At the r²SCAN level, CoGeOSe (No. 29) shows an electron effective mass m_e* along the b direction of 1.8 m_e, an electron effective mass m_e* along the a direction of 2.7 m_e and an electron effective mass along the c axis of 10 m_e. At the r²SCAN level, LiNd2OsO6 (No. 14) shows an effective mass of electrons at an angle of 20° to [101] of 2.2 m_e, an electron effective mass m_e* along the b direction of 4.0 m_e and an effective mass of electrons at an angle of 15° to [10−1] of 5.2 m_e. According to r2SCAN+rVV10, Cs2PaPu2Se6 (C2/m) has an electron effective mass m_e* along the a direction of 13 m_e and an electron effective mass m_e* along the b direction of 19 m_e. At the r2SCAN+rVV10 level, (C6H10N2)Br2 (P-1) shows an effective electron mass at 7° to the a direction of 1.4 m_e, an effective mass of electrons at an angle of 16° to [01−1] of 3.2 m_e and an effective mass of electrons at an angle of 4° to [111] of 8.7 m_e. At the r²SCAN level, K3Rh2IrO6 (No. 12) shows an effective electron mass at 16° to the a direction of 1.6 m_e, an electron effective mass m_e* along the b direction of 1.8 m_e and an electron effective mass in a direction tilted 16 degrees from the perpendicular to the ab plane of 4.6 m_e. According to r²SCAN, La3O3Se (R-3) has an effective mass of conduction electrons within the a–b plane of 0.83 m_e and an electron effective mass along the c axis of 1.2 m_e. At the r²SCAN level, Ba2Mg(BO3)2 (No. 166) shows an effective mass of conduction electrons within the a–b plane of 1.4 m_e and an electron effective mass along the c axis of 0.63 m_e. At the r2SCAN+rVV10 level, C21H30CuF6Sb (No. 146) shows an effective mass of conduction electrons within the a–b plane of 3.7 m_e and an electron effective mass along the c axis of 4.1 m_e. According to r2SCAN+U, BaHo2CoO5 (Pnma) has an electron effective mass along the c axis of 4.7 m_e, an electron effective mass m_e* along the b direction of 5.7 m_e and an electron effective mass m_e* along the a direction of 6.3 m_e. At the r2SCAN+rVV10 level, C14H14FNO2 (No. 2) shows an electron effective mass along a direction 3° from [001] of 2.8 m_e, an effective electron mass at 2° to the a direction of 11 m_e and a m_e* at 4° from the (010) plane normal of 22 m_e. At the r2SCAN+U level, Fe3O4F2 (C2/m) shows an effective mass of electrons at an angle of 3° to [101] of 0.63 m_e, an electron effective mass m_e* along the b direction of 0.84 m_e and an effective mass of electrons at an angle of 11° to [10−1] of 2.8 m_e. According to r2SCAN+rVV10, Ca2BrClF2 (No. 99) has an effective mass of conduction electrons within the a–b plane of 0.54 m_e and an electron effective mass along the c axis of 1.4 m_e. According to r²SCAN, Cs4Hg3F10 (No. 139) has an effective mass of conduction electrons within the a–b plane of 0.43 m_e and an electron effective mass along the c axis of 1.2 m_e. At the r²SCAN level, LaNpN3 (No. 74) shows an electron effective mass m_e* along the b direction of 0.86 m_e, an electron effective mass along the c axis of 0.90 m_e and an electron effective mass m_e* along the a direction of 1.1 m_e. According to r2SCAN+U, Ac2ZnCoO6 (No. 148) has an effective mass of conduction electrons within the a–b plane of 0.77 m_e and an electron effective mass along the c axis of 0.71 m_e. At the r²SCAN level, K3Sr2SbO6 (No. 12) shows an effective mass of electrons at an angle of 6° to [101] of 0.43 m_e, an effective mass of electrons at an angle of 3° to [10−1] of 0.45 m_e and an electron effective mass m_e* along the b direction of 0.46 m_e. According to r²SCAN, CaAl2SiO6 (No. 13) has an effective mass of electrons at an angle of 11° to [101] of 0.42 m_e, an electron effective mass m_e* along the b direction of 0.47 m_e and an effective mass of electrons at an angle of 23° to [10−1] of 0.49 m_e. At the r²SCAN level, BaCu2CrS4 (No. 23) shows an electron effective mass m_e* along the b direction of 8.5 m_e, an electron effective mass m_e* along the a direction of 15 m_e and an electron effective mass along the c axis of 25 m_e. At the r²SCAN level, GaSnF5 (No. 15) shows an electron effective mass along the c axis of 0.54 m_e, an electron effective mass perpendicular to the bc plane of 1.7 m_e and an electron effective mass m_e* along the b direction of 1.9 m_e. According to r²SCAN, Rb2Cd(SeO3)2 (No. 166) has an effective mass of conduction electrons within the a–b plane of 0.56 m_e and an electron effective mass along the c axis of 1.7 m_e. According to r2SCAN+U, Li6Co2OF11 (No. 1) has an electron effective mass m_e* (6° off the b-axis) of 8.5 m_e and an electron effective mass in a direction tilted 11 degrees from the perpendicular to the ab plane of 15 m_e. At the r2SCAN+U level, MgFeTi(PO4)3 (No. 161) shows an electron effective mass along the c axis of 37 m_e. At the r²SCAN level, ordered In1.5Ga0.5O3 (No. 36) shows an electron effective mass along the c axis of 0.20 m_e, an electron effective mass m_e* along the a direction of 0.20 m_e and an electron effective mass m_e* along the b direction of 0.21 m_e. According to r2SCAN+rVV10, C7H13Cl3HgN2 (No. 9) has an electron effective mass along a direction 4° from [001] of 1.6 m_e, an effective electron mass at 4° to the a* axis of 3.8 m_e and an electron effective mass m_e* along the b direction of 4.1 m_e. According to r²SCAN, BaNd2MnS5 (No. 140) has an effective mass of conduction electrons within the a–b plane of 0.41 m_e and an electron effective mass along the c axis of 1.2 m_e. At the r2SCAN+rVV10 level, Tl3Nd3NpS8 (R-3m) shows an effective mass of conduction electrons within the a–b plane of 2.8 m_e. At the r2SCAN+U level, SCGO (SrGa3Cr9O19) shows an effective mass of conduction electrons within the a–b plane of 1.6 m_e. According to r2SCAN+rVV10, C26H31NO4 (P1) has an effective mass of electrons at an angle of 6° to [1−10] of 6.8 m_e, an effective mass of electrons at an angle of 20° to [110] of 10 m_e and an electron effective mass along a direction 5° from [001] of 12 m_e. At the r2SCAN+U level, Ti5O8 (No. 1) shows an effective electron mass at 7° to the a* axis of 9.1 m_e, an electron effective mass along a direction 9° from [001] of 25 m_e and a m_e* at 9° from the (010) plane normal of 27 m_e. According to r²SCAN, TeSeO4 (No. 9) has an electron effective mass perpendicular to the bc plane of 0.23 m_e, an electron effective mass along the c axis of 1.3 m_e and an electron effective mass m_e* along the b direction of 5.0 m_e. At the r²SCAN level, Na2ErWO4(PO4) (No. 73) shows an electron effective mass m_e* along the a direction of 1.9 m_e, an electron effective mass m_e* along the b direction of 6.4 m_e and an electron effective mass along the c axis of 9.9 m_e. At the r²SCAN level, In2W3O12 (Pbcn) shows an electron effective mass along the c axis of 6.8 m_e, an electron effective mass m_e* along the a direction of 7.1 m_e and an electron effective mass m_e* along the b direction of 8.3 m_e.